Co<sub>3</sub>Ga<sub>4</sub>Mn (P4/mmm, no. 123), Pd substituting for Co (8-fold site), 1 out of 12 | DFT-PBEsol | cell parameter a: 2.793 Å | c lattice constant: 12.27 Å | mean distance between the dopant and its 8 nearest neighbours: 2.554 Å | ΔV/V (per-atom volumes): 1.629 %
La<sub>4</sub>O<sub>12</sub>Zr<sub>3</sub> (R-3, no. 148) | DFT (r2SCAN) | cell parameter a: 5.837 Å | c lattice constant: 26.70 Å
MgNY<sub>3</sub> (R-3c, no. 167) | DFT (r2SCAN) | cell parameter a: 6.891 Å | c lattice constant: 16.91 Å | D<sub>calc</sub>: 4.368 g/cm3 | average nearest-neighbour interatomic distance: 2.616 Å | minimum interatomic distance: 2.442 Å
Bi<sub>2</sub>CaIn<sub>2</sub> (P6<sub>3</sub>/mmc, no. 194), La substituting for Ca, 1 out of 6 | DFT-PBEsol | cell parameter a: 4.588 Å | c lattice constant: 18.65 Å | mean distance between the dopant and its 6 nearest neighbours: 3.297 Å | ΔV/V (per-atom volumes): 1.285 %